Computed values

ordered Sc0.5In0.5N in R-3m was studied in MACE-MPA-0+D3(BJ) (machine-learned potential), where its Hill shear modulus equals 108.2 GPa, its VRH Young's modulus equals 270.8 GPa, its elastic stiffness c11 equals 372.3 GPa, its elastic stiffness c12 equals 126.8 GPa, its elastic stiffness c13 equals 89.48 GPa and its elastic stiffness c33 equals 296.5 GPa.

Within MACE-MPA-0 (machine-learned potential), scandium aluminate (ScAlO3) in R32 is found to have a Hill shear modulus of 97.54 GPa, a VRH Young's modulus of 249.9 GPa, an elastic stiffness c11 of 350.8 GPa, an elastic stiffness c12 of 144.8 GPa, an elastic stiffness c13 of 108.7 GPa and an elastic stiffness c33 of 297.9 GPa. As measured, ScAlO3 (perovskite, Pnma) has a shear modulus of 140 GPa (isotropic aggregate value).